Relaxed structures from a DFT study of cleavage through a sheet of Ni on Ru sites in the (0001) plane of Ru (P63/mmc); 3.95 Ni per nm² or 1 per 4 primitive cells of the plane, neutral cell, cut between atomic planes 2.13 Å apart

They can include metastable forms, forms that only their symmetry keeps from distorting, and reference structures, such as a clean host or a free molecule. Many lattices were held, and may come from another functional. Learned potentials proposed many of the starting structures, and made any amorphous part.

A slab (1 Ni and 31 Ru atoms), relaxed in r2SCAN with the first 8 atoms held:
32
Lattice="5.4084 0 0 2.7042 4.6838 0 0 0 27.4" pbc="T T F"
Ru 1.353 0.78 12.641
Ru 4.057 0.78 12.641
Ru 2.705 3.122 12.641
Ru 5.409 3.122 12.641
Ru 2.705 1.561 14.771
Ru 5.409 1.561 14.771
Ru 4.057 3.903 14.771
Ru 6.762 3.903 14.771
Ru 2.703 1.562 6.334
Ru 5.411 1.562 6.334
Ru 4.057 3.903 6.335
Ru 6.762 3.9 6.334
Ru 1.353 0.779 8.378
Ru 4.057 0.78 8.382
Ru 2.706 3.123 8.378
Ru 5.408 3.123 8.378
Ru 2.706 1.561 10.514
Ru 5.409 1.561 10.514
Ru 4.057 3.903 10.518
Ru 6.762 3.903 10.514
Ru 1.353 0.781 16.894
Ru 4.057 0.78 16.894
Ru 2.705 3.122 16.894
Ru 5.41 3.122 16.894
Ru 2.723 1.551 19.021
Ru 5.392 1.551 19.021
Ru 4.057 3.903 19.016
Ru 6.762 3.923 19.021
Ni 4.057 0.78 21.046
Ru 1.353 0.798 21.056
Ru 2.69 3.113 21.056
Ru 5.425 3.113 21.056

A periodic cell of the crystal with a sheet of the guest (NiRu31), relaxed in r2SCAN:
{"group": "P-6m2", "cell": {"a": 5.408, "c": 16.94}, "sites": [["Ni", "1c", "1/3", "2/3", 0], ["Ru", "1d", "1/3", "2/3", 0.5], ["Ru", "2g", 0, 0, 0.1246], ["Ru", "2g", 0, 0, 0.3742], ["Ru", "2h", "1/3", "2/3", 0.2499], ["Ru", "3j", 0.3331, 0.1666, 0], ["Ru", "3k", 0.3339, 0.1669, 0.5], ["Ru", "6n", 0.0043, 0.5022, 0.1249], ["Ru", "6n", 0.3342, 0.1671, 0.2492], ["Ru", "6n", 0.5002, 0.0003, 0.3749]]}
